cubic S4Sc2Zn in Fd-3m / HSE06 / ΔE_f: -1.8 eV atom⁻¹
tetragonal Mg12Ni2Pb3 in I4/mmm / r²SCAN / crystal density: 4.69 g cm⁻³ / signed distance to the hull of all other phases (positive above): 47 meV atom⁻¹ / cohesive energy per atom: 2.34 eV atom⁻¹ / D(E_F): 0.35 per eV per atom
orthorhombic ordered Ta0.8Nb0.2B in Cmcm / PBE / crystal density: 12.71 g cm⁻³ / signed distance to the hull of all other phases (positive above): -2 meV atom⁻¹ / cohesive energy per atom: 7.90 eV atom⁻¹ / D(E_F): 0.23 per eV per atom
ZrTi4Be2N2 in I4/mmm / r²SCAN / crystal density: 4.85 g cm⁻³ / signed distance to the hull of all other phases (positive above): 81 meV atom⁻¹ / cohesive energy per atom: 5.59 eV atom⁻¹ / D(E_F): 0.49 per eV per atom
orthorhombic Pt8Si3 in Cmmm / r²SCAN / volume: 15 Å^3/atom
tetragonal Hf3MnN3 in P4/mmm, compare: mixture / LDA / calculated E_g (LDA): 0.00 eV
hexagonal CuLa3S7Sn in P63 / DD-r²SCANH with spin-orbit coupling / calculated E_gap: 3.1 eV
trigonal Na3O8Sb3 in P-3 / r²SCAN / volume: 15 Å^3/atom